Calculated properties

Task: estimate the r²SCAN result for Hf3Cr2Mn7 in R-3m.
Answer: formation energy from the elements -0.03 eV per atom

Task: estimate the r2SCAN shifted to the HSE06 gap result for EuAlTeO6 in P312.
Answer: refractive index extrapolated to infinite wavelength 1.84, ε∞ 3.40, refractive index at 589 nm 1.89, birefringence in the long-wavelength limit 0.025, optical anisotropy Δn (589 nm) 0.041 and Abbe number (νd) 21